Formula & Symmetry & System & Method & Result \\
\hline
B$_2$S$_5$Sr$_2$ & P1, No. 1 & Ag incorporated on the Sr sublattice (Ag$_\text{Sr}$) (8-fold site), 1/8 substitution & MACE-MPA-0 (machine-learned potential) & substitutional energy 4.50 eV \\
FeHf$_6$In$_2$ & P$\bar{6}$2m, No. 189 & Zn incorporated on the In sublattice (Zn$_\text{In}$), 1/6 substitution & PBEsol & near-Fermi-level density of states (DOS, window half-width ≈ 0.4 eV) 1.049 states/eV per atom \\